Simulation summary

Crystal  Symmetry  Case  Method  Remark  Result
MoO2Cl adsorbed on the Mo(110) surface precovered with 16.9 × 10^14 Si atoms/cm²  -  1.12 nm² cell  rev-vdW-DF2  this method missed its lab check on clean surfaces  adsorption energy E_ads (negative = bound) -3.75 eV
Al(N(CH3)2)2Br on Al/Sc-terminated Al3Sc(111)  -  -  rev-vdW-DF2  -  C–N bond length in the adsorbate 1.48 Å
surface reaction C2H6_ads → C2H5_ads + H_ads on RhAl(110), Al/Rh termination  -  -  RPBE//rev-vdW-DF2  the reactant is unbound in this method, so this means little  forward activation barrier from the adsorbed reactant 1.03 eV
OH-terminated a-WO3 (4.1 OH/nm²) as a model for tungsten native oxide  -  reaction Ru(tmm)(CO)3 → Ru(tmm)(CO)2* + CO (Ru(tmm)(CO)3 = tricarbonyl(trimethylenemethane)ruthenium) at a full inhibitor layer of butylphosphonic acid (bound by BuPO3H2 + OH* → PC4H10O3* + H2O; 1.4 per nm²), 1.46 nm² cell  optB88-vdW//r2SCAN+rVV10  not checked against measurements; one patch of a glass that a learned potential made  ΔEr for forming the adsorbed products from the non-interacting reactants 0.34 eV; reaction energy from the separated reactants to the separated products 0.63 eV
gas-phase reaction BF(OH)2 → B(OH)2 + F  -  -  ωB97M(2)//PBE0-D3(BJ)  not checked against measurements  bond dissociation enthalpy (BDE) at 298 K 698.9 kJ/mol
reaction Mo(N(CH3)2)2(NH)* → Mo(N(CH3)2)(NH)* + N(CH3)2* on Mo/N-terminated β-Mo2N(001)  -  -  harmonic transition-state theory on rev-vdW-DF2  this method missed its lab check on barriers; only an estimate, as no saddle converged  log10(kf/s⁻¹) at 200 °C 7.9; log10(kf/s⁻¹) at 300 °C 8.7; log10(kf/s⁻¹) at 400 °C 9.4; base-10 logarithm of the per-site reverse rate constant in s⁻¹ at 300 °C and unit coverages 7.8
conversion of adsorbed CH3C(CH2)O and adsorbed oxygen into adsorbed CH2C(CH2)O and adsorbed OH on Ru(10-15)  -  -  r2SCAN+rVV10//rev-vdW-DF2  not checked against measurements  reaction energy with each species adsorbed separately 0.00 eV
interstitial molecular O2 in amorphous In-Ga-Zn-O with In:Ga:Zn of 1:2:1  -  mean over sites beside voids, Fermi level at the conduction band minimum, against O2 gas  r2SCAN meta-GGA  a learned potential made the glass; not checked against measurements, and a related check on crystals missed; without dispersion  energy of formation for charge state 0 0.50 eV; energy of formation for charge state -1 -0.09 eV; energy of formation for charge state -2 -0.42 eV
A15 Mo3Pt  Pm-3n  r2SCAN structure  PBEsol + Boltzmann transport with a constant mean free path  the same calculation in r2SCAN missed its lab check; the lattice has imaginary phonons at 295 K in one or more functionals  Hall carrier density at 295 K from the absolute value of the average Hall coefficient 15.9 ×10²² cm⁻³; carrier Hall mobility normalised to a mean free path of 1 nm at 295 K 0.427 cm²/Vs
diamond cubic Si  Fd-3m  substitutional Ga atom complexed with a substitutional In atom (GaSi–InSi), charge -1, spin 1/2, about C3v symmetry, nucleus: Si with 3 Si at 2.34 to 2.35 Å and 1 Ga at 2.37 Å, 2.37 Å from the atom with the most spin, mean of 3 alike  HSE06 hybrid DFT  -  atomic spin population (Voronoi partitioning) 0.026 electrons; PAW-sphere p spin population of the atom 0.005 electrons; integrated d spin density inside the atomic PAW sphere 0.003 electrons
tetragonal (P42/nmc) Hf0.5Zr0.5O2 with Ce on 6.25% of the cation sites  -  clamped to the polar phase's (111) plane at 0% biaxial strain, in its own lowest orientation, one quasi-random Hf15Zr15Ce2O64 cell  HSE06 on r2SCAN+rVV10 geometries  the same calculation in r2SCAN+rVV10 missed its lab check  energy relative to the polar orthorhombic Pca2_1 film 44.3 meV per formula unit
a regular Al-O bond near the interface of amorphous Al2O3 on amorphous InGaZn4O7  -  2.9 Å into the amorphous Al2O3 from interface 1, total charge 0, reaction: Al-O + H2O → Al-OH + H-O  r2SCAN meta-GGA  one path at one site in one model; the bonds that change differ from those named; more than one step, with one saddle converged; not checked against measurements  ETS relative to neutral site + H2O(g) 1.47 eV
isolated system of one neutral fluorine atom and one neutral zirconium atom  -  lowest electronic state found, relative to the separate atoms  scalar-relativistic r2SCAN  not checked against measurements; r2SCAN's free Zr atom has a configuration that isn't the lowest in CCSD(T)  interatomic potential at 1.4 Å 0.415 eV; interatomic potential at 1.5 Å -2.834 eV; interatomic potential at 1.6 Å -4.790 eV
β-Si3N4 (0001) facet functionalized with NH2 at 6.0/nm² and NH at 6.0/nm²  -  surface N atom (bonded to H and Si, and to Si of the adsorbate; 0.1 Å below the adsorbate-free surface's top heavy atom) beside the adsorbed product of the step N-H* + N-SiHCl2* → (N)2SiHCl* + HCl (earlier: SiHCl3 binds at N-H and loses Cl as HCl), coverage 0.67 per nm²  r2SCAN+rVV10  the product may have lower forms  internuclear distance of the nitrogen-hydrogen bond 1.01 Å; internuclear distance of the nitrogen-silicon bond 1.72 Å; d(N–Si_ads) 1.72 Å
In2O3 (Ia-3) with Zr on 6.25% of the In sites (1.9×10²¹ cm⁻³)  -  periodic array of neutral dopants, site beside 6 O, at the undoped r2SCAN lattice, site symmetry 2  r2SCAN meta-GGA  not checked against measurements; another form is close in energy, and other methods may prefer it  linear lattice strain per unit dopant concentration 1.52 Å³; calculated bandgap shift caused solely by the dopants' lattice strain -0.049 eV
wurtzite GaN  P6_3mc  antisite N on the Ga sublattice (NGa), charge +2, Cs symmetry, local vibrational mode: the 3rd highest of 7  PBEsol at r2SCAN's lattice  -  ν_harm 861 cm^-1